[r2SCAN+U] Co2Mn3Sn(PO4)6 (P1): unsigned on-site spin magnetic moment (Co, w/ SOC) = 2.64 μB, net spin moment μS from a spin-orbit calculation = 11.00 μB per formula unit
[r2SCAN] YZrCu2 (P4/mmm): worst-axis resistivity scaling figure of merit ρ0 × λ = 26.6 ×10⁻¹⁶ Ω m²
[r2SCAN] La3Ni2Si2 (Immm): mean atomic volume = 23.1 Å^3/atom
[r2SCAN+U] Ba2PtNpO6 (C2/m): magnetization M = 0.00 μB/atom
[r2SCAN] Zr3Pd4Zn2 (C2/m): mean atomic volume = 17.4 Å^3/atom
[r2SCAN+rVV10] Li3DyEr2Te6 (C2/m) (remark: 4f levels left out): E above hull = 0.0 meV per atom, volumetric mass density = 6.36 g/cc, SOC-corrected formation energy = -1.501 eV atom⁻¹
[r2SCAN] La7Ni2S2 (Imm2): nearest-neighbour bond length d(La–Ni) = 2.82 angstrom, nearest-neighbour bond length d(La–S) = 2.99 angstrom
[r2SCAN] Y4RhIn (F-43m): R at λ = 450 nm = 56 %, R at λ = 550 nm = 53 %, R at λ = 633 nm = 46 %, R at λ = 650 nm = 45 %
[r2SCAN] CaPd2Al2 (P4/nmm): mean atomic volume = 18.9 Å^3/atom
[r2SCAN] Na2Cu2CrSe4 (C2/m): mean atomic volume = 19.9 Å^3/atom
[r2SCAN] Rh2B (Pnma): mean atomic volume = 11.5 Å^3/atom
[r2SCAN+U] Ni2CoSbO6 (P1): K/G = 2.30, longitudinal speed of sound = 6.99 km/s, shear sound velocity = 3.67 km/s, mean sound velocity vm = 4.10 km/s, θ_Debye = 560 K, theoretical minimum κL = 1.7 W/m-K
[r2SCAN+rVV10] Y4InSe3 (I4/mmm): heat of formation = -1.70 eV atom⁻¹
[r2SCAN] Ca2RuNbO6 (P2_1/m): mean Ca Bader volume = 11.4 Å^3, mean Ru Bader volume = 11.7 Å^3, mean Nb Bader volume = 8.8 Å^3, mean O Bader volume = 12.4 Å^3
[r2SCAN] Ta5Rh (P4/mmm): bulk modulus B0 = 221 GPa
[r2SCAN] SrRhV2O8 (P-3m1): mean atomic volume = 14.6 Å^3/atom
[r2SCAN+rVV10] RbLiAgBr3 (P21/m): hole effective mass along [010] = 1.2 mₑ, hole effective mass mh* at 9° from the (100) normal = 30 mₑ
[r2SCAN+rVV10] C12H28Br12Cu6N4Pb (R-3): occupation n_4p per Br atom = 5.6, occupied Br 4p band centre relative to the VBM = -3.25 eV
[r2SCAN] VMo8 (I4/mmm): interband ε2 at 0.5 eV = 23, interband ε2 at 0.75 eV = 20, interband ε2 at 1 eV = 25, interband ε2 at 1.25 eV = 29, interband ε2 at 1.5 eV = 33, interband ε2 at 2 eV = 28
[r2SCAN] Cu2Sn3 (P6_3/mmc): Drude plasma energy ħΩ_p = 6.71 eV, RMS Fermi velocity = 9.61 ×10⁵ m/s, ρ0 × λ = 11.0 ×10⁻¹⁶ Ω m², minimum unscreened plasma frequency = 6.69 eV, Drude plasma energy (maximum over directions) = 6.75 eV, electrical resistivity times electron mean free path (ρ·λ) for transport along the best axis = 10.9 ×10⁻¹⁶ Ω m²
[r2SCAN+U] CaTiF5 (P2_1/c): occupation n_3d per Ti atom = 1.9, occupied Ti 3d band centre relative to the VBM = -3.67 eV, occupation n_2p per F atom = 5.7, occupied F 2p band centre relative to the VBM = -5.71 eV
[r2SCAN] Pd2Cu2Al3 (R-3m): mean Pd Bader volume = 21.7 Å^3, mean Cu Bader volume = 14.4 Å^3, mean Al Bader volume = 7.6 Å^3
[r2SCAN] ZrNi6Ga6 (Immm): nearest-neighbour bond length d(Ni–Ga) = 2.44 angstrom, dNN(Ni–Ni) = 2.46 angstrom, nearest-neighbour bond length d(Zr–Ga) = 2.74 angstrom
[r2SCAN] Mg2Ag5Zn (Pbam): mean atomic volume = 17.1 Å^3/atom